Ga2Hf5N3 in R-3m, no. 166, gap: HSE06 | r²SCAN, with independent particles | layer thickness d (OD = 3, λ = 193 nm) 63 nm | index of refraction of the film at 193 nm 2.10 | extinction coefficient k of the film at 193 nm 1.68
Zn3BeS4 in R3m, temperature: 300 | Boltzmann equation in PBEsol | PBEsol-BTE ⟨κ_lat⟩ at 300 K 21.45 W m-1 K-1 | lowest directional κL at 300 K from the PBEsol phonon Boltzmann transport equation 19.58 W m-1 K-1 | κL,max/κL,min at 300 K from the PBEsol phonon BTE 1.14 | PBEsol-BTE average phonon linewidth normalized by frequency at 300 K 0.93 % | fraction of lattice thermal conductivity due to wave-like tunneling at 300 K from the Boltzmann transport equation with PBEsol 1.91 %
MgAg3Al in P21/c | r2SCAN | E_form -0.11 eV per atom
HfZr4C5 in I4/mmm | r2SCAN | magnetic moment 0.00 μ_B/atom
CsAgNpS3 in Cmcm, no. 63, temperature: 300 | Boltzmann equation in PET-OMat, on a structure that the potential relaxed and DFT didn't | MLIP-BTE average phonon linewidth normalized by frequency at 300 K 2.23 % | proportion of lattice thermal conductivity due to interband phonon tunnelling at 300 K (Boltzmann transport, machine-learned interatomic potential) 4.84 % | four-phonon scattering fraction for heat-carrying phonons at 300 K (BTE, MLIP) 17.1 % | κ-weighted median phonon MFP (MLIP, BTE, 300 K) 12.5 nm
AlB2-type ScB2 | r²SCAN, from the optical spectrum | intraband plasma frequency 5.57 eV
Ca4MnFe3O10 in P2_1/c, no. 14 | r²SCAN+U | shear modulus μ 58 GPa | modulus of elasticity in tension 151 GPa
Ruddlesden–Popper Sr3V2O7 in I4/mmm, no. 139 | harmonic phonons (r²SCAN+U, with PBEsol+U's Born charges) | minimum Γ-point optical phonon frequency using r2SCAN with a Hubbard U correction (imaginary modes negative) 84 cm^-1 | r2SCAN+U wavenumber of the highest optical mode at Γ excluding the non-analytical term 714 cm^-1 | wavenumber of the softest cell-doubling mode from r²SCAN+U (negative when imaginary) -600 cm^-1 | imaginary soft-mode frequency from r2SCAN with a Hubbard U correction (most negative value, 0 if none) -600 cm^-1 | maximum phonon frequency ω_max calculated with r²SCAN+U 789 cm^-1
Sc4NiIr2 in I4/mmm, no. 139 | r2SCAN | E_form -0.78 eV per atom
Ta2Ru in I4/mmm, no. 139, wavelength: 633, thickness: 10 | PBEsol | average 400–700 nm optical absorption per particle volume for a small spherical nanoparticle in water 8.3 μm² per μm³ | average 700–1350 nm optical absorption per particle volume for a small spherical nanoparticle in water 4.8 μm² per μm³ | mean imaginary relative permittivity ε″ due to interband transitions in the 800–2500 nm range 42.0
Ca2P6O17 in P21 | r²SCAN+rVV10 | bulk modulus B 48 GPa
Nb2CrB2 in P4/mbm | r2SCAN | mean imaginary relative permittivity ε″ due to interband transitions in the 800–2500 nm range 46.3 | average 700–1350 nm optical absorption per particle volume for a small spherical nanoparticle in water 3.8 μm² per μm³ | average 400–700 nm optical absorption per particle volume for a small spherical nanoparticle in water 10.5 μm² per μm³
Hf2TiO6 (31-1) in C2/c, no. 15 | r2SCAN | γ_surf 1.04 J/m²
TaFePd6 in P4/mmm, no. 123 | r2SCAN | maximum local magnetic moment 3.60 μ_B | saturation magnetization 0.00 T | absolute DOS spin polarization at EF 0.00 % | energy gain of the FM state over the most stable alternative spin configuration -42 meV per magnetic atom
K4CdAs2 in R-3m | r²SCAN with the gap of HSE06, with independent particles | extinction coefficient k of the film at 193 nm 1.46 | index of refraction of the film at 193 nm 1.03
Tc3Ru in Pm-3m, no. 221 | r²SCAN+DMFT at 600 K with a fixed double counting (remark: with mostly assumed scattering) | electronic thermal conductivity κe in the paramagnetic state at 600 K from DMFT 167.2 W m-1 K-1